First-principles data

We ran GGA-PBEsol on perovskite SrZrO3 with 4 Zr replaced by Sn in a supercell of 8 formula units (one quasi-random cell, stress-free, space group P-1) (remark: not checked against measurements) and found that its frequency of the lowest optical mode at Γ in the 40-atom cell without LO-TO splitting is 71 cm^-1 and its highest long-wavelength optical phonon frequency (40-atom cell, no longitudinal-transverse splitting) is 773 cm^-1. When perovskite CaTiO3 with 2 Na substituting for Ca and 1 O vacancy per 8 formula units (lowest arrangement found, stress-free, space group P1) is calculated with GGA-PBEsol (remark: not checked against measurements), the frequency of the lowest optical mode at Γ in the 39-atom cell without LO-TO splitting is 55 cm^-1 and the highest long-wavelength optical phonon frequency (39-atom cell, no longitudinal-transverse splitting) is 856 cm^-1. We ran GGA-PBEsol on perovskite CaTiO3 with 2 Ca replaced by Sr and 2 Ti by Hf in a supercell of 8 formula units (one quasi-random cell, stress-free, space group Cc) (remark: not checked against measurements) and found that its frequency of the lowest optical mode at Γ in the 40-atom cell without LO-TO splitting is 53 cm^-1 and its highest long-wavelength optical phonon frequency (40-atom cell, no longitudinal-transverse splitting) is 823 cm^-1. When a superlattice of alternating (110) layers of perovskite SrZrO3 and BaZrO3 (1 and 1 cation planes in turn, stress-free, space group P42/nmc) is calculated with GGA-PBEsol (remark: not checked against measurements; its symmetry isn't settled; a negative frequency is imaginary), the frequency of the lowest optical mode at Γ in the 40-atom cell without LO-TO splitting is -9 cm^-1 and the highest long-wavelength optical phonon frequency (40-atom cell, no longitudinal-transverse splitting) is 780 cm^-1. We ran GGA-PBEsol on perovskite CaTiO3 with 2 Ca replaced by Na and 2 Ti by Ta in a supercell of 8 formula units (one quasi-random cell, stress-free, space group P1) (remark: not checked against measurements) and found that its frequency of the lowest optical mode at Γ in the 40-atom cell without LO-TO splitting is 53 cm^-1 and its highest long-wavelength optical phonon frequency (40-atom cell, no longitudinal-transverse splitting) is 870 cm^-1. When RP-phase Sr5Ti4O13 co-doped with 2 La and 2 Na at the Sr site per 2 f.u. (lowest arrangement found, stress-free, space group Cc) is calculated with GGA-PBEsol (remark: not checked against measurements; its symmetry isn't settled), the frequency of the lowest optical mode at Γ in the 44-atom cell without LO-TO splitting is 5 cm^-1 and the highest long-wavelength optical phonon frequency (44-atom cell, no longitudinal-transverse splitting) is 840 cm^-1. We ran GGA-PBEsol on perovskite BaTiO3 with 1 Ca substituting for Ti and 1 O vacancy per 8 formula units (lowest arrangement found, stress-free, space group P1) (remark: not checked against measurements; functionals give different space groups) and found that its frequency of the lowest optical mode at Γ in the 39-atom cell without LO-TO splitting is 34 cm^-1.